{"compound": "rhombohedral AgMn4O8", "space_group": "R-3m", "system": "+1.6% strain applied along the [11-20] axis", "method": "DFT-PBEsol", "net magnetization [μ_B/atom]": 0.85}
{"compound": "HfZrW2Nb2", "space_group": "Imm2", "method": "revTPSS", "average DOS within approximately ±0.2 eV of the Fermi level [states/eV per atom]": 0.902}
{"compound": "tetragonal Ba2ZrTiO6", "space_group": "P4/mmm", "system": "(110) in-plane biaxial strain of -2%", "method": "DFT-PBEsol", "electron band mass [mₑ]": 0.58}
{"compound": "rhombohedral RuCoSi4", "space_group": "R-3m", "method": "MACE-MPA-0 (machine-learned potential)", "remark": "doubtful: it relaxed to a cell whose proportions differ from the given one's by over 8%", "E_f [eV per atom]": -0.36}
{"compound": "InGaN2", "space_group": "P3m1", "system": "+1.5% uniaxial strain along [1-100]", "method": "DFT-PBEsol", "lowest optical phonon frequency at Γ (imaginary shown as negative) [cm-1]": 105.5}
{"compound": "hexagonal MgCr6Al2GaAs3", "space_group": "P-6m2", "system": "(0001) in-plane biaxial strain of -1%", "method": "PET-OMAD-S (machine-learned potential)", "E_strain [meV per atom]": 3.189, "⟨σ∥⟩ (tension positive) [GPa]": -3.799}
{"compound": "rhombohedral HfW4C5", "space_group": "R-3m", "method": "DFT (LDA)", "remark": "doubtful: it includes the strain energy of another functional's geometry", "E_f [eV per atom]": -0.07}
{"compound": "CoNiAl2", "space_group": "Pmm2", "system": "+0.5% uniaxial strain along [001]", "method": "DFT-PBE", "distance from Al to its farthest first-shell neighbor [Å]": 2.793, "mean ε_trans [%]": -0.148}